Se at the Σ9 symmetric tilt boundary with GB plane (114) and tilt axis [1$\bar{1}$0] in bcc Mo, 1 solute atom per 0.84 nm² / DFT (r2SCAN) (remark: not checked against measurements) / segregation energy to the free surface, referenced to a substitutional solute in bulk Mo, most favourable site on either fracture surface (negative favours segregation): -4.83 eV
V at the Mo/SiO$_{2}$ coincidence phase boundary, (110) plane of Mo against the O-terminated (0001) plane of α-quartz SiO$_{2}$, area per solute 1.19 nm², supercell with 17:6 surface cells, rotation angle 4.7°, in-plane strains in SiO$_{2}$ of -0.9% and -4.3% / DFT (r2SCAN) (remark: not checked against measurements; an idealized interface, with no sites tried inside the SiO2; the partner has distorted; the conductor would break within itself first; the fracture surfaces are metastable; the bare oxygen-rich face may have a lower form) / E$_{seg}$^FS, solute from a bulk substitutional site in Mo to the Mo fracture surface (negative = binding): -0.07 eV